According to r2SCAN+rVV10, Ag2MnGeSe4 (space group Pmn21) has a Vzz(Ge) of 0.93 ×10²¹ V/m², a Ge-site field-gradient asymmetry parameter of 0.27, a magnitude of CQ(Ge) of 4.39 MHz and a highest Ge NQR frequency of 0.728 MHz.
At the DFT (r2SCAN) level, Na₂Ca₂Ta₃O₁₀ (space group I4/mmm) shows a Vzz(Na) of -1.09 ×10²¹ V/m², a Na-site field-gradient asymmetry parameter of 0.00, a magnitude of CQ(Na) of 2.74 MHz, a highest Na NQR frequency of 1.37 MHz, a Vzz(Ca) of 0.57 ×10²¹ V/m² and a Ca-site field-gradient asymmetry parameter of 0.00.
According to r2SCAN+rVV10, Y₅Bi₄Te (space group Immm) has a Vzz(Te) of 2.28 ×10²¹ V/m² and a Te-site field-gradient asymmetry parameter of 0.32.
At the DFT (r2SCAN) level, V₄Zn₅ (space group I4/mmm) shows a Vzz(V) of -2.54 ×10²¹ V/m², a V-site field-gradient asymmetry parameter of 0.25, a magnitude of CQ(V) of 3.20 MHz and a highest V NQR frequency of 0.680 MHz.
According to DFT (r2SCAN), Ba₃MgRhO₆ (space group R3̄c) has a Vzz(Ba) of 12.5 ×10²¹ V/m², a Ba-site field-gradient asymmetry parameter of 0.39, a magnitude of CQ(Ba) of 71.1 MHz, a highest Ba NQR frequency of 36.4 MHz, a Vzz(Mg) of -1.65 ×10²¹ V/m² and a Mg-site field-gradient asymmetry parameter of 0.12.
According to DFT (r2SCAN), SrRh₄Si₄ (space group P4₂/nmc) has a Vzz(Si) of -2.95 ×10²¹ V/m² and a Si-site field-gradient asymmetry parameter of 0.35.
At the r2SCAN+rVV10 level, CdGeBi₂ (space group I4̄2d) shows a Vzz(Bi) of -54.8 ×10²¹ V/m², a Bi-site field-gradient asymmetry parameter of 0.66, a magnitude of CQ(Bi) of 559 MHz and a highest Bi NQR frequency of 89.8 MHz.
At the DFT (r2SCAN) level, LaYPd₄Si₄ (space group P4/mmm) shows a Vzz(Pd) of 1.28 ×10²¹ V/m², a Pd-site field-gradient asymmetry parameter of 0.01, a magnitude of CQ(Pd) of 20.4 MHz and a highest Pd NQR frequency of 6.13 MHz.
At the DFT (r2SCAN) level, CaHfCu₁₀ (space group Pmmm) shows a Vzz(Ca) of 2.85 ×10²¹ V/m², a Ca-site field-gradient asymmetry parameter of 0.26, a magnitude of CQ(Ca) of 2.82 MHz, a highest Ca NQR frequency of 0.599 MHz, a Vzz(Hf) of 19.8 ×10²¹ V/m² and a Hf-site field-gradient asymmetry parameter of 0.32.
At the r2SCAN+U level, CoSn(SO₄)₂ (space group P1̄) shows a Vzz(S) of -0.88 ×10²¹ V/m², a S-site field-gradient asymmetry parameter of 0.94, a magnitude of CQ(S) of 1.47 MHz and a highest S NQR frequency of 0.837 MHz.
According to r2SCAN+U+rVV10, Ra₂VBr₆ (space group P2₁/c) has a Vzz(Ra) of 7.09 ×10²¹ V/m², a Ra-site field-gradient asymmetry parameter of 0.74, a Vzz(V) of 1.01 ×10²¹ V/m², a V-site field-gradient asymmetry parameter of 0.78, a magnitude of CQ(V) of 1.27 MHz and a highest V NQR frequency of 0.254 MHz.
At the DFT (r2SCAN) level, CoIn₂ (space group P4/mmm) shows a Vzz(Co) of 1.60 ×10²¹ V/m², a Co-site field-gradient asymmetry parameter of 0.00, a magnitude of CQ(Co) of 16.2 MHz, a highest Co NQR frequency of 3.48 MHz, a Vzz(In) of 22.4 ×10²¹ V/m² and an In-site field-gradient asymmetry parameter of 0.60.